First-principles data

At the r2SCAN level, monoclinic Na₂ZnGeSe₄ [Pc] (remark: doubtful) shows a direction-averaged hole mass mh (harmonic mean) of 0.678 m_e. At the r2SCAN level, tetragonal ordered Mg₀.₂₅Cd₀.₅Hg₀.₂₅Se [I-42m] shows a direction-averaged hole mass mh (harmonic mean) of 0.279 m_e.